Crystal & Symmetry & Case & experiment & Method & Remark & Result \\
\hline
Mn$_4$Co$_4$GeSi$_3$ & Pm, monoclinic & - & - & DFT-r2SCAN & - & shear modulus 85 GPa; Young's modulus 218 GPa \\
PbCu2O4 & I41/a & temperature: 300, grain: 50 & - & Boltzmann equation in PET-OMat, on a structure that the potential relaxed and DFT didn't & - & mean lattice thermal conductivity in grains of 50 nm at 300 K by the Boltzmann equation in a learned potential 2.19 W/(m K) \\
ScSbO$_3$ & R$\bar{3}$, rhombohedral & carriers: holes & - & HSE06 with spin-orbit coupling where it matters, at 300 K & - & density-of-states mass of the holes in HSE06 0.97 mₑ \\
TeSe$_2$ & R$\bar{3}$, rhombohedral & - & - & DFT-r2SCAN & - & shear modulus 12 GPa; Young's modulus 25 GPa \\
InSnGeAs & R3m & - & - & DFT-HSE06 & - & calculated least direct gap 0.16 eV \\
Nb2CoB2 & P4/mbm & - & - & DFT-r2SCAN & - & largest atomic moment 1.70 μB; magnetisation 0.42 T; size of the spin polarisation at Fermi level 6 %; lead of parallel spins over the best other order 18 meV per magnetic atom \\
TiPo$_2$O$_6$ & Aea2, orthorhombic & - & - & DFT-HSE06 & - & formation energy -1.64 eV per atom \\
YPdGe$_2$ & Cmcm, orthorhombic & - & - & r²SCAN+rVV10 & - & calculated band gap 0.00 eV \\
B$_3$ON$_2$F & Pmmn, orthorhombic & - & - & the Bethe-Salpeter equation (on r²SCAN's bands) & - & binding energy of the lowest singlet exciton by the Bethe-Salpeter equation 1.540 eV; height of the first bright exciton above the lowest singlet 37 meV; separation of the lowest singlet from the first that isn't dark 37 meV; total oscillator strength of the first bright exciton 10.41 per nm³; best-polarised oscillator strength of the first bright exciton 31.2 per nm³; height of the lowest singlet exciton above the lowest triplet 156.9 meV \\
HgGa$_4$As$_4$Te & P1, triclinic & - & - & G0W0 with spin-orbit coupling & - & calculated band gap 0.74 eV \\
CoGaAl2 & Cmcm & (130) surface & - & DFT-r2SCAN & - & surface energy 1.40 J/m² \\
CrGeO$_3$ & P$\bar{3}$1m, trigonal & - & - & DFT-HSE06 & - & calculated least direct gap 4.70 eV \\
TaSe$_3$ (tantalum triselenide) & P2$_1$/m, monoclinic & - & - & optB86b-vdW & - & formation energy -0.68 eV per atom \\
Na$_{12}$MgZn$_{12}$In$_4$Ge$_{16}$(211) slab & I$\bar{4}$3m, cubic & - & - & DFT-r2SCAN & perhaps lowered by a distortion & surface energy 0.27 J/m² \\
3C-SiC & F-43m & - & formation enthalpy = -65.3 kJ/mol, or -0.338 eV/atom (β, cubic, 298 K) & DFT-r2SCAN & - & formation energy -0.29 eV per atom \\
GeIrSe(010) slab & Pca2$_1$, orthorhombic & - & - & r²SCAN+rVV10 & - & surface energy 0.61 J/m² \\